We ran HISS+SOC on Cu2InGaSe4 (I-4) and found that its atomic volume is 23.2 Å³/atom. We ran r2SCAN on Ga7N2P2As3 (R3m) (biaxially strained by +1.5% in the (0001) plane) and found that its atomic volume is 19.1 Å³/atom. We ran SOGGA on CrMn2Ga (Fm-3m) (remark: doubtful) and found that its atomic volume is 11.3 Å³/atom. We ran r2SCAN on RbInGeBr6 (P312) and found that its atomic volume is 37.3 Å³/atom. When ScMgAl (Imma) is calculated with HISS, the atomic volume is 20.3 Å³/atom. When rock salt CaSe is calculated with OFR2, the atomic volume is 25.3 Å³/atom. When ZrMoCN (P31m) is calculated with PBEsol, the atomic volume is 11.9 Å³/atom. We ran PBEsol on KAlGe (P-6m2) and found that its atomic volume is 28.4 Å³/atom. When ScIn3O6 (P-6m2) is calculated with r2SCAN, the atomic volume is 13.2 Å³/atom. When SrZrP2O8 (C2/m) is calculated with MACE-MPA-0 (machine-learned potential), the atomic volume is 14.7 Å³/atom. When CrS2 (Pa-3) is calculated with r2SCAN+rVV10, the atomic volume is 15.8 Å³/atom. When HfTaNbRu3 (P4mm) is calculated with r2SCAN+rVV10, the atomic volume is 16.0 Å³/atom. We ran PBEsol on AlGa2PO7 (Cm) and found that its atomic volume is 10.8 Å³/atom. When AgSbO2 (C2/c) is calculated with vdW-DF2, the atomic volume is 19.6 Å³/atom. We ran r2SCAN on GeNb2SiSb2 (P-4m2) and found that its atomic volume is 18.7 Å³/atom. When α-BaZrP2O8 is calculated with MACE-MPA-0 (machine-learned potential), the atomic volume is 15.8 Å³/atom.